[TASK] tantalum copper arsenide (Ta2CuAs4) (P-4m2), with the lattice vectors of Zr2CuAs4: density of states within about 0.2 eV of the Fermi energy = 0.338 states/eV per atom
[PBEsol] BaLaPd2P2 (P-3m1), at 3 GPa (remark: without LO-TO splitting): top zone-centre optical mode = 308 cm^-1
[BEEF-vdW] LiPdH (P4/mmm): formation enthalpy = -0.33 eV atom⁻¹
[PET-OMat-S (machine-learned potential)] LaNiAl3 (I4mm): Voigt–Reuss–Hill shear modulus = 43.99 GPa, E_Hill = 111.9 GPa, elastic constant C11 = 138.9 GPa, elastic constant C12 = 36.41 GPa, elastic constant C13 = 65.24 GPa, elastic constant C33 = 127.6 GPa
[r2SCAN] Mn2P (dimanganese phosphide) (I4/mcm) (remark: without LO-TO splitting): top zone-centre optical mode = 501 cm^-1
[SevenNet-l3i5 (machine-learned potential)] tungsten indium gallium oxide (W2InGaO8) (Imm2) (remark: without LO-TO splitting): top zone-centre optical mode = 778 cm^-1
[MACE-MPA-0 (machine-learned potential)] titanium platinum palladium silicide (Ti2PtPdSi2) (Pmn2_1): bulk modulus B = 178 GPa
[HSE06] calcium cobalt boride (CaCo3B) (Pm-3m): net magnetic moment μ = 1.14 μB per atom
[MS2] TiRuPtAl (F-43m): density of states within about 0.2 eV of the Fermi energy = 0.926 states/eV per atom, average electron speed at the Fermi level = 2.507 10⁵ m/s
[HSE06] Mg2ScSn intermetallic (P4/mmm), 2 GPa: calculated band gap = 0.00 eV
[r2SCAN] Ti6N (P-31m), +1.5% biaxial strain in the (0001) plane: lattice parameter along the a axis = 5.192 Å, unit-cell edge length c = 4.710 Å, ρ = 4.550 g/cc, nearest-neighbor distance averaged over all atoms = 2.081 Å, shortest Ti nearest-neighbour distance = 2.081 Å, largest Ti–ligand distance in the first coordination shell = 2.081 Å
[PBEsol] hafnium tantalum niobium carbide (Hf2TaNbC4) (Pmm2): bulk modulus B = 290 GPa